- bixbyite In2O3 [Ia-3, #206], interstitial lithium atom (Li_i), 1×10²⁰ cm⁻³ of defects in the +1 charge state, neglecting phonon-carrier scattering: HSE06 (partly with r²SCAN force constants) + T-matrix and Boltzmann transport (remark: the same calculation in r2SCAN missed its lab check on dopants that give free carriers; the defect's scattering is probably a little low) mean phonon-defect scattering rate from the force-constant change alone (0.5 THz) 0.0097 ns⁻¹, mean phonon-defect scattering rate from the force-constant change alone (1 THz) 0.17 ns⁻¹, mean phonon-defect scattering rate from the force-constant change alone (1.5 THz) 0.97 ns⁻¹, mean phonon-defect scattering rate from the force-constant change alone (2 THz) 3.7 ns⁻¹, mean phonon-defect scattering rate from the force-constant change alone (3 THz) 46 ns⁻¹, mean phonon-defect scattering rate from the force-constant change alone (4 THz) 57 ns⁻¹
- Ru_Al at the (211) twin boundary in θ-CuAl2, solute concentration at the boundary of 1 atom/0.74 nm²: r2SCAN (remark: not checked against measurements) segregation energy from a substitutional site in bulk CuAl2 (negative if bound) (most stable site) -1.12 eV
- ZnInGaO4 [R3m], Li on In's site, ordered model, charge -2, no free-carrier scattering, 1e20 defects/cm³: HSE06 (partly with r²SCAN force constants) + T-matrix and Boltzmann transport (remark: the same calculation in r2SCAN missed its lab check on dopants that give free carriers; the defect's scattering is probably a little low; the real, disordered material conducts heat much less well; rough, as an atom is too loosely held to be harmonic) mean phonon-defect scattering rate from the force-constant change alone (0.5 THz) 0.069 ns⁻¹, mean phonon-defect scattering rate from the force-constant change alone (1 THz) 46 ns⁻¹, mean phonon-defect scattering rate from the force-constant change alone (1.5 THz) 160 ns⁻¹, mean phonon-defect scattering rate from the force-constant change alone (2 THz) 16 ns⁻¹, mean phonon-defect scattering rate from the force-constant change alone (3 THz) 60 ns⁻¹, mean phonon-defect scattering rate from the force-constant change alone (4 THz) 80 ns⁻¹
- monoclinic HfO2 [P21/c], Au on Hf's site: r²SCAN with HSE06 band edges (remark: spin-orbit coupling matters here, and is left out; less sure for a partly filled d or f shell; the host's gap may be too narrow) transition level above valence band (+1/-1) 1.45 eV, transition level below conduction band (+1/-1) 4.23 eV
- bare W(110), MoO2Cl2 adsorbed on a full inhibitor layer of butanal (bound by butanal → C4H7O* + ½ H2; 4.0 per nm²), 1.48 nm² cell: transition-state theory on rev-vdW-DF2//r²SCAN+rVV10 (remark: not checked against measurements; with estimated vibrations) Arrhenius activation energy of molecular desorption (400 °C) 0.97 eV, log10 of the rate constant of molecular desorption in s⁻¹ (250 °C) 8.6, log10 of the rate constant of molecular desorption in s⁻¹ (400 °C) 10.7, log10 of the rate constant of molecular desorption in s⁻¹ (550 °C) 12.0
- cubic Au [Fm-3m, #225], free-standing 0.44 nm thick (110) film, 3 monolayers: r2SCAN relaxed interlayer spacing (layers 1 and 2 from the top) 1.397 Å, relaxed interlayer spacing (layers 2 and 3 from the top) 1.397 Å
- clean Si(100)-p(2×2) buckled-dimer surface after addition of 5.1 Cl atoms per nm², recoil ejection of SiCl from the surface, COM kick to SiCl along the outward normal, E_recoil = 9.406 eV, 3 Si-Si bonds to slab, group's Si at depth 1.94 Å from topmost atom, A_cell = 1.18 nm², T = 0 K, one run: r²SCAN molecular dynamics rise of the SiCl (at 9.77 fs) 0.51 Å, rise of the SiCl (at 20.33 fs) 1.01 Å, rise of the SiCl (at 34.08 fs) 1.55 Å, rise of the SiCl (at 48.19 fs) 2.00 Å, rise of the SiCl (at 69.14 fs) 2.56 Å, rise of the SiCl (at 91.56 fs) 3.05 Å
- pristine AlN (10-10) facet, F atom (bonded to Al of the surface) of reacted CF2 (split into CF (on Al and N) and F (on Al)), adsorbed at a surface density of 1.08 × 10¹⁴ per cm²: PBEsol ΔSCF on r²SCAN+rVV10 geometries (remark: not checked against measurements; other products may be lower) core-level F 1s binding-energy shift (relative to F bonded to C in gaseous CF2) -6.36 eV
- SiMe3(NMe2) adsorbed on a free monolayer of MoS2, adsorbed as the whole molecule, 0.72 per square nanometre: r²SCAN+rVV10 (remark: not checked against measurements) adsorption energy (negative if bound) -0.54 eV
- the 180° domain wall on (11-20) in R3c LiTaO3, the Y wall: r2SCAN wall width 2ξ of a tanh profile 2.8 Å
- polar orthorhombic (Pca21) Hf0.5Zr0.5O2 with Ca on 6.25% of the cation sites and W on 6.25% of the cation sites, stress-free, one quasi-random Hf14Zr14Ca2W2O64 cell, uniform polarization reversal with oxygen crossing the cation planes, through Pbcm: HSE06 on r²SCAN+rVV10 geometries (remark: not checked against measurements) switching barrier 164.2 meV per formula unit
- amorphous Al2SiO5, reaction Si-O + NH3 → Si-NH2 + H-O of one molecule with one Si-O bond, at one 1.57 Å bond picked as typical, with the attacked Si bonded to 4 O, and the leaving O to 1 Si and 1 Al at an angle of 162° to the bond: r²SCAN on r²SCAN+rVV10 geometries (remark: barely checked against measurements; a learned potential made the glass; other bonds change too; probably about 0.2 eV too low, to judge by coupled cluster on molecules; the search is unsure in glasses with a metal; includes the molecule's move from another atom, where it may react more easily; the attacked bond doesn't fully break) activation barrier (from the molecule's lowest state beside the bond) 3.81 eV
- SiH3(NMe2) adsorbed on α-cristobalite SiO2(101) with 4.9 F per nm², coverage 0.61 per nm², intact: r²SCAN+rVV10 shortest nonbonded distance from adsorbate Si to surface F 3.35 Å
- interstitial H near the interface of SiO2 on the polar faces of 4H-SiC, 4.6 Å into the 4H-SiC from interface 1, the Si face, (0001), of 4H-SiC against SiO2, bonded to 1 C + 1 Si at charge +1, bonded to 3 Si at charge -1: TASK (remark: one site in one model; its depth differs with its charge; the same calculation in HSE06 missed its lab check) effective correlation energy U (charge 0) -1.14 eV
- gaseous BCl3(OH2), name: aquatrichloroboron: ωB97M-V//ωB97X-D3(BJ) change in the cation's energy on relaxing from the neutral's geometry -0.55 eV
- interstitial O in amorphous In-Zn oxide (In:Zn = 1:3), at a site where it rests at charge 0 as a peroxide ion, with O bonded to Zn at 2.08 Å, In at 2.27 Å, and O bonded to Zn at 2.02 Å, Zn at 2.02 Å, Zn at 2.05 Å: HSE06 (remark: a learned potential made the glass; not checked against measurements, and a related check on crystals missed; the RPA puts such levels lower in energy; one site in one model; includes a lasting rearrangement of the glass) transition level below conduction band (0/-2) 0.61 eV
- the gas-phase dissociative electron attachment e⁻ + Rh(OH)2 → Rh(OH)⁻ + OH: ωB97M-V//ωB97X-D3(BJ) (remark: not checked against measurements; a ground state's spin is unsure; spin-contaminated) thermochemical threshold energy at 0 K 2.29 eV
- wurtzite Al0.67Sc0.33N doped with Mg on 12.5% of cation sites and charge-compensated by vacancies on 4.17% of the N sites, zero stress, one Al26Sc16Mg6N46 special quasirandom structure (SQS): r²SCAN+rVV10 effective coordination number of N 3.8, mean bond length of N 1.962 Å
- indium zinc oxide (amorphous, 1 In per 1 Zn), Zn atom (bonded to 4 O; to 5 O without the defect; 2.45 Å from the defect) at an O vacancy holding one H (charge -1; as H on metal; the missing O was bonded to 1 In and 3 Zn; nearest metals Zn at 1.8 Å, Zn at 2.1 Å, In at 2.2 Å, Zn at 2.4 Å and Zn at 3.3 Å): LAK on r²SCAN geometries (remark: such values missed their lab check; a learned potential made the glass; it may ionize in a larger cell; metals trap two of the electrons, and in HSE06 such forms are almost never as stable as charge +1) quadrupole coupling C_Q of ⁶⁷Zn 25.0 MHz
- sapphire (Al2O3), chlorine–vacancy defect pair (Cl_O–V_Al), charge +1, spin 1/2, about C1 symmetry, nucleus: Cl with 1 O at 1.67 Å and 2 Al at 2.55 to 2.57 Å, part of the defect, 2.26 Å from the atom with the most spin: r²SCAN on HSE06 geometries (remark: the ground state is unsure) quadrupole coupling eQVzz/h of ³⁵Cl -99.9 MHz, net spin on the atom (in its Voronoi cell) 0.184 electrons
- HfZrO4 [Pc], Ta on Hf's site next to interstitial H, polar orthorhombic phase, Hf and Zr in alternate (001) planes, charge 0, C1 symmetry, local vibrational mode: the 3rd highest of 3: HSE06 at r²SCAN's lattice harmonic wavenumber 1199 cm-1
- B2 NiBe: HSE06 (remark: not checked against measurements; the lattice has imaginary phonons at 295 K in one or more functionals) Fermi surface area summed over both spins 33.9 Å⁻², mean Fermi velocity 9.14 ×10⁵ m/s, density of states at the Fermi level 0.285 states/(eV atom)
- a-In–Ga–Zn–O with cation ratio In:Ga:Zn = 3:1:2, O atom (bonded to 1 In, 1 Ga and 2 Zn; 2.85 Å from the defect) at interstitial H (charge -1; as H on metal; nearest metals Zn at 1.8 Å, In at 1.9 Å, In at 2.8 Å, Zn at 3.1 Å and Ga at 3.3 Å): r2SCAN (remark: not checked against measurements; a learned potential made the glass; usually not the lowest form at this charge; without the cell's charged background, about 0.2 eV higher per unit of positive charge; with the core hole its sign may differ) initial-state O 1s binding-energy shift (relative to its element's mean in the defect-free film) 0.26 eV, initial-state O 1s binding-energy shift (relative to the same atom without the defect) -0.05 eV
- bare Mo(110) slab, reaction [C4H7O]* + Mo(CO)6 → [C4H7O]Mo(CO)5* + CO at a full inhibitor layer of butanal (bound by butanal → C4H7O* + ½ H2; 5.9 per nm²), less one molecule per cell,, cell footprint 1.54 nm²: r²SCAN+rVV10 (remark: an unconfirmed saddle) Bader charge of the reacting O atom at the transition state -1.22 e, Bader charge of the reacting Mo atom at the transition state 1.43 e, Bader charge of the reacting C atom at the transition state 1.17 e